Simulation summary

Formula & Space group & Case & Method & Remark & Result \\
\hline
gas-phase negative-ion formation process BaH + e⁻ → H⁻ + Ba & - & - & CCSD(T)//ωB97X-D3(BJ) & not checked against measurements & thermochemical threshold E$_{th}$(0 K) 1.24 eV \\
CH$_{2}$CCH$_{2}$* on Pt(111) & - & - & optB88-vdW//rev-vdW-DF2 & the same calculation in rev-vdW-DF2 missed its lab check on binding energies & Gibbs adsorption energy within the harmonic approximation at 200 °C and 10 Pa -0.90 eV; Gibbs adsorption energy within the harmonic approximation at 300 °C and 10 Pa -0.62 eV; Gibbs adsorption energy within the harmonic approximation at 400 °C and 10 Pa -0.35 eV \\
In-Ga-Zn oxide (amorphous, 3:1:2 metal atomic ratio) & - & O atom (bonded to 2 In and 1 Ga; 3.06 Å from the defect) at an O vacancy holding two H (charge +2; as one H on metal and a hydroxyl; the missing O was bonded to 2 In and 1 Ga; nearest metals Ga at 1.8 Å, In at 2.2 Å, In at 2.4 Å, Ga at 3.4 Å and Zn at 3.5 Å) & r2SCAN & such values missed their lab check; a learned potential made the glass & ¹⁷O quadrupolar coupling constant C_Q 5.18 MHz; η$_{Q}$ 0.42 \\
otherwise hydrogen-covered silicon (001)-(2×1) surface & - & reaction GeCl4(g) → GeCl3* + Cl* (dissociative adsorption) at the two atoms of one dimer (bare Ge and bare Ge), 2.36 nm² supercell & rev-vdW-DF2//r2SCAN+rVV10 & not checked against measurements & reactant adsorption energy (negative if bound) -0.43 eV; reaction energy from separated reactants to product -2.36 eV \\
fluorine-terminated m-HfO$_{2}$($\bar{1}$11) with a F surface density of 18.3 nm⁻² & - & reaction Hf(NMe2)* + F* + HNMe2(g) → Hf(NMe2)2* + HF(g) at a top Hf atom (originally bonded to already come out onto the surface, 6.3 Å from its site, and has 6 F), for a reconstructed variant of the surface, lateral cell area 1.31 nm² & rev-vdW-DF2//r2SCAN+rVV10 & not checked against measurements; the surface has many rebuilt forms, and lower ones may exist; the surface is metastable, as it has a lower form & reaction energy for uptake of the ligand 1.15 eV \\
bare (110)-oriented tungsten surface & - & Cl atom (bonded to 3 W of the surface; one of 2 alike) of reacted Cl2 (split into 2 × Cl (on W)), areal coverage of 0.88 per square nanometer & r2SCAN+rVV10 & other products may be lower & d$_{min}$(Cl_ads–W_surf) 2.48 Å; distance from Cl to the farthest surface W atom bonded to it 2.57 Å; vertical distance above the highest heavy atom of the adsorbate-free surface 1.9 Å \\
dissociative electron attachment to gas-phase CH$_{2}$ClCH$_{2}$Cl yielding CH$_{2}$Cl⁻ + CH$_{2}$Cl & - & parent molecule: 1,2-dichloroethane & B2GP-PLYP-D3(BJ)//ωB97X-D3(BJ) & not checked against measurements & thermochemical threshold E$_{th}$(0 K) 3.05 eV \\
tBuNH2 adsorbed on Ru(0001), with a full layer of H in fcc hollows & - & coverage 0.99 per nm², intact & r2SCAN+rVV10 & not checked against measurements & adsorption energy, negative when adsorption is favourable -0.59 eV \\
amorphous InGaZnO4 of low density (5.53 g/cm³) & - & O atom (bonded to 1 Ga and 3 Zn; 3.05 Å from the defect) at an O vacancy holding two H (charge +2; as one H on metal and a hydroxyl; the missing O was bonded to 1 In, 1 Ga and 1 Zn; nearest metals Zn at 1.9 Å, In at 2.1 Å, Ga at 2.7 Å, Zn at 3.4 Å and Zn at 3.4 Å) & r2SCAN & not checked against measurements; a learned potential made the glass; without the cell's charged background, about 0.2 eV higher per unit of positive charge; with the core hole its sign may differ & O 1s binding energy shift without final-state effects, relative to the O average in the defect-free film 0.72 eV; change in the atom's initial-state O 1s binding energy on introducing the defect 0.16 eV \\
Te on P's site in free-standing monolayer phosphorene & - & - & dielectric-dependent range-separated hybrid r2SCAN & such values missed their lab check & (+/0) thermodynamic transition level above the valence band edge 0.70 eV; (+/0) thermodynamic transition level below the conduction band edge 1.45 eV; position of the +1/0 defect transition level relative to E$_{vac}$ -5.06 eV; (0/−) thermodynamic transition level above the valence band edge 1.82 eV; (0/−) thermodynamic transition level below the conduction band edge 0.33 eV; position of the 0/-1 defect transition level relative to E$_{vac}$ -3.94 eV \\
SiO2 on Si(110) & - & Si atom (bonded to 3 O at 1.62 to 1.64 Å and 1 Si at 2.41 Å; 1.2 Å from the defect's centre; 4.0 Å into the amorphous SiO2 from the interface) at an O vacancy (charge 0; 3.4 Å into the amorphous SiO2 from the interface) in a stack & r2SCAN ΔSCF on HSE06 geometries & atoms' shifts narrowly missed their lab check; one small model of the interface; the frozen core made Si's shifts 12% too large in test molecules; includes this model's interface dipole & BE(Si 2p) − mean BE(Si 2p inside defect-free Si) 3.37 eV \\
aqueous-phase ligand substitution [Cd(H$_{2}$O)$_{7}$]²⁺ + C$_{3}$H$_{3}$N$_{2}$⁻ → [Cd(C$_{3}$H$_{4}$N$_{2}$)(OH)(H$_{2}$O)$_{4}$]⁺ + 2 H$_{2}$O & - & ligand, in any protonation state: imidazole & PBE0-D3(BJ)/SMD//B3LYP-D4 with 12 explicit outer waters & the same calculation in ωB97M-V/SMD missed its lab check; the method's mean absolute error on like measurements is 2.2 log units & log K for binding at 25 °C 13.6 \\
β-Si3N4 & P63/m & B on Si's site next to P on Si's site, charge -1, spin 1/2, about C1 symmetry, nucleus: N with 1 P at 1.72 Å and 2 Si at 1.74 to 1.75 Å, 1.72 Å from the atom with the most spin & HSE06 & this charge is never the stable one & PAW-sphere p spin population of the atom 0.033 electrons \\
Cl substitution for Ti at the (101) TB of C54 TiSi$_{2}$ & - & 1 solute atom per 0.80 nm², axes chosen with a < b < c & r2SCAN & not checked against measurements; a lower, rearranged form isn't counted; the host has moments that may be an artifact & effect of solute on work of separation, per solute atom, Rice-Wang (positive = cohesion-enhancing, negative = embrittling), ground-state solute site on either fracture surface -5.33 eV; ΔW$_{sep}$ per unit area with the solute on its preferred fracture surface, at the most stable site -1.06 J m⁻²; free surface segregation energy E$_{seg}$ (bulk TiSi$_{2}$ substitutional reference, solute in its lowest-energy site on either fracture surface, exothermic negative) -5.63 eV \\
bare Mo(110) & - & H2 adsorbed on a full inhibitor layer of chlorotrimethylsilane (bound by SiMe3Cl → SiC3H9* + Cl*; 2.0 per nm²), 1.54 nm² cell & transition-state theory on r2SCAN+rVV10 & this method missed its lab check on layers' densities and losses & decadic logarithm of the molecular desorption rate constant in s⁻¹ at 450 °C 13.2 \\
a free-standing (10-10) film of 2 cation layers cut from wurtzite (P63mc) AlN & - & bare & HSE06 on r2SCAN+rVV10 geometries & not checked against measurements; it may have no barrier to the lower form; only metastable & surface formation energy (mean of both faces) 2.19 J m⁻²; formation energy E$_{f}$ with respect to bulk wurtzite (P63mc) 1053.3 meV per cation; magnitude of the vacuum-level step across the film 0.00 eV \\
α-cristobalite SiO$_{2}$(101) terminated by 4.9 non-geminal single silanol groups per nm² & - & reaction O-TaCl4* + BEt3 → O-TaEtCl3* + BEt2Cl (ligand swap with a co-reactant; following O-H* + TaCl5 → O-TaCl4* + HCl; the grafted Ta is bonded to one O and one OH of the surface), 1.63 nm² supercell & r2SCAN+rVV10 & - & net Bader charge of the reacting Ta atom at the saddle point 2.68 e; net Bader charge of the reacting Cl atom at the saddle point -0.67 e; net Bader charge of the reacting B atom at the saddle point 1.95 e; net Bader charge of the reacting C atom at the saddle point -0.50 e \\
Al$_{0.67}$Sc$_{0.33}$N:P (wurtzite, 2.08% of anion sites substituted) & - & fully relaxed, single Al$_{32}$Sc$_{16}$PN$_{47}$ SQS & PBEsol & not checked against measurements & lattice constant a 3.286 Å; unit-cell dimension along the c axis 4.984 Å \\
surface reaction CH$_{3}$CH(CH$_{2}$)NC(CH$_{3}$)NC(CH$_{2}$)CH$_{2}$_ads → CH$_{3}$C(N)NC(CH$_{2}$)CH$_{2}$_ads + CH$_{3}$CHCH$_{2}$_ads over Cu(111) & - & - & RPBE//rev-vdW-DF2 & - & reaction barrier measured from the adsorbed reactant 1.42 eV \\
elementary step CH$_{3}$CH(CH$_{2}$)NC(CH$_{3}$)NCH(CH$_{3}$)CH$_{3}$* + * → CH$_{3}$CH(CH$_{3}$)NC(CH$_{3}$)NC(CH$_{2}$)CH$_{3}$* + H* on θ-CuAl$_{2}$(001) with Al termination & - & - & harmonic transition-state theory on rev-vdW-DF2 & this method missed its lab check on barriers & log10 of the forward rate constant in s⁻¹ at 200 °C 4.2; log10 of the forward rate constant in s⁻¹ at 300 °C 5.7; log10 of the forward rate constant in s⁻¹ at 400 °C 6.9; log10 of the reverse rate constant in s⁻¹ at 300 °C, per site at unit coverages 7.5 \\
a single Cu adatom on Rh(111) with a quarter monolayer of C & - & - & transition-state theory on PBEsol & not checked against measurements; the added element's arrangement is assumed & hopping rate per path in the easiest direction at 25 °C 100000 s⁻¹; hopping rate per path in the easiest direction at 100 °C 3.2e+06 s⁻¹; hopping rate per path in the easiest direction at 250 °C 1.7e+08 s⁻¹; hopping rate per path in the easiest direction at 400 °C 1.5e+09 s⁻¹ \\
C & Fd-3m & substitutional Mn, charge +1, 2 unpaired electrons, no free-carrier scattering, 1e20 defects/cm³ & HSE06 (partly with r2SCAN force constants) + T-matrix and Boltzmann transport & the same calculation in r2SCAN missed its lab check on dopants that give free carriers; leaves out scattering by the defect's spin or reorientation; from a small supercell, whose images affect the defect strongly & mean defect-induced phonon scattering rate at 4 THz 2.1 ns⁻¹; mean defect-induced phonon scattering rate at 6 THz 180 ns⁻¹; mean defect-induced phonon scattering rate at 8 THz 120 ns⁻¹; mean defect-induced phonon scattering rate at 12 THz 56 ns⁻¹; mean defect-induced phonon scattering rate at 16 THz 130 ns⁻¹; mean defect-induced phonon scattering rate at 24 THz 120 ns⁻¹ \\
one Mo atom adsorbed on a freestanding 1H-MoS$_{2}$ monolayer bearing one upper-surface V_S, at 2% biaxial tension & - & as adsorbed, incident from above & r2SCAN+rVV10 & this method missed its lab check & h above the central plane of the sheet 1.90 Å \\
initially bare Si(100), with buckled dimers (p(2×2)), after adsorbing 1.7 H per nm² & - & removal of one surface atom as SiH(g), 1.18 nm² cell & r2SCAN+rVV10 & not checked against measurements; an upper bound & removal energy at the easiest site found, with any ligands taken from the surface 6.65 eV \\